Relaxed structures from a DFT study of the aqueous cleavage of the Si-N bond of Si(OH)3-NH2 (a cluster model of silicon nitride) by HF2⁻; 4 further explicit waters

They can include metastable forms and fragments. Learned potentials proposed many of the starting structures.

The reactants' complex (2 F, 14 H, 1 N, 7 O and 1 Si atoms, charge -1, singlet), relaxed in B3LYP-D4 in a continuum of water:
25
pbc="F F F"
O -1.775 1.669 0.542
Si -1.037 0.231 0.506
O 0.453 0.212 1.14
O -1.999 -0.9 1.115
N -0.794 -0.174 -1.262
F 1.919 2.071 0.343
F -1.138 -3.229 1.072
O 1.212 -2.401 2.057
O -0.239 -2.96 -1.355
O -0.082 3.72 0.509
O 1.356 1.478 -2.139
H -1.203 2.493 0.547
H 1.11 0.944 0.857
H -1.685 -1.878 1.122
H -0.538 -1.185 -1.386
H -0.021 0.398 -1.683
H -1.637 -0.009 -1.825
H 1.11 -1.464 1.799
H 0.369 -2.807 1.741
H 0.712 -3.143 -1.337
H -0.559 -3.155 -0.43
H 0.759 3.184 0.476
H -0.052 4.197 1.352
H 2.084 0.972 -2.529
H 1.672 1.734 -1.23

The products' complex (2 F, 14 H, 1 N, 7 O and 1 Si atoms, charge -1, singlet), relaxed in B3LYP-D4 in a continuum of water:
25
pbc="F F F"
O 2.383 -1.657 2.032
Si 1.119 -1.849 0.988
O 1.345 -1.312 -0.478
O -0.132 -1.193 1.822
N 1.416 1.404 -0.581
F -2.14 1.928 0.386
F 0.833 -3.461 0.947
O -0.023 1.728 1.902
O -2.304 -0.669 0.356
O -0.808 -1.061 -1.985
O -1.066 1.749 -2.003
H 3.27 -1.832 1.687
H 0.667 1.681 -1.246
H -0.977 -1.037 1.306
H 1.495 0.343 -0.589
H 1.103 1.687 0.37
H 2.305 1.85 -0.821
H -0.852 1.847 1.357
H 0.009 0.765 2.063
H -1.936 -0.884 -0.53
H -2.303 0.33 0.381
H 0.039 -1.221 -1.464
H -0.872 -1.774 -2.636
H -1.055 0.779 -2.144
H -1.513 1.86 -1.119

An intermediate (2 F, 14 H, 1 N, 7 O and 1 Si atoms, charge -1, singlet), relaxed in B3LYP-D4 in a continuum of water:
25
pbc="F F F"
O 0.688 -0.999 1.372
Si 0.318 0.603 1.574
O 0.876 1.717 0.482
O -0.364 1.136 3.009
N 2.041 0.786 2.502
F -1.241 0.459 0.831
F -0.999 -1.82 -2.456
O -2.422 0.232 -1.66
O -0.882 -2.719 -0.045
O -0.152 1.855 -2.073
O 1.205 -0.494 -2.696
H 0.049 -1.561 0.868
H 0.393 1.806 -0.375
H -1.33 1.196 2.983
H 2.216 1.748 2.809
H 2.824 0.521 1.897
H 2.095 0.194 3.335
H -2.141 0.278 -0.726
H -1.934 -0.562 -2.009
H -0.948 -2.395 -0.992
H -1.796 -2.749 0.274
H -1.041 1.437 -2.017
H 0.419 1.1 -2.358
H 0.376 -1.05 -2.601
H 1.747 -0.72 -1.926
